[r2SCAN] HfRh4Al3 in R-3m, (0001) surface, ending in half a plane of Hf over Rh: mean tensile surface stress (τ11 + τ22)/2 = 3.0 N/m
[r2SCAN] NaCl-type magnesium selenide, (100) slab, top layer MgSe, then MgSe: mean tensile surface stress (τ11 + τ22)/2 = 1.4 N/m
[r2SCAN] YPtAl in #62, (101) slab, top layer YPt, then Y: mean tensile surface stress (τ11 + τ22)/2 = 2.0 N/m
[r2SCAN] NdAu2Ge2 in I4/mmm, (101) surface, ending in half a plane of Nd over Au: mean tensile surface stress (τ11 + τ22)/2 = 1.0 N/m
[r2SCAN] NbFe6Al5 in #71, (001) slab, top layer Fe2Al2, then NbFe2Al: mean tensile surface stress (τ11 + τ22)/2 = 0.9 N/m
[r2SCAN] Mg4RhPd in #123, (100) slab, top layer half a layer of Mg2Pd, then Mg2Rh: mean tensile surface stress (τ11 + τ22)/2 = 1.5 N/m
[r2SCAN] Fe4AgAl5 in #123, (101) slab, top layer Fe, then Al: mean tensile surface stress (τ11 + τ22)/2 = 2.3 N/m
[r2SCAN] SrMg4Ag2 in P42/mnm, (211) surface, ending in Mg over MgAg: mean tensile surface stress (τ11 + τ22)/2 = 0.4 N/m
[r2SCAN] LaPd in #63, (110) slab, top layer La, then Pd: mean tensile surface stress (τ11 + τ22)/2 = 1.2 N/m
[r2SCAN] La2TiVN5 in Cmc21, (100) surface, ending in La2TiVN5 over La2TiVN5: mean tensile surface stress (τ11 + τ22)/2 = 0.9 N/m
[r2SCAN] FeSbS in P21/c, (100) surface, ending in Sb over Fe: mean tensile surface stress (τ11 + τ22)/2 = 1.5 N/m
[r2SCAN] HfRh3B in Pm-3m, (100) surface, ending in half a plane of HfRh over Rh2B: mean tensile surface stress (τ11 + τ22)/2 = 2.8 N/m
[r²SCAN+rVV10] Bi10Te3 in #166, (10-11) slab, top layer Te, then Bi and Bi: mean tensile surface stress (τ11 + τ22)/2 = 0.9 N/m
[r²SCAN+rVV10] C12H24MgO2 in #2, (001) slab, top layer H, then H2C: mean tensile surface stress (τ11 + τ22)/2 = -0.2 N/m
[r2SCAN] MnFeGe in #164, (10-10) slab, top layer FeGe, then 2 Mn: mean tensile surface stress (τ11 + τ22)/2 = 2.6 N/m
[r2SCAN] SmPdP in P63/mmc, (10-12) surface, ending in PdP over 2 Sm: mean tensile surface stress (τ11 + τ22)/2 = 0.7 N/m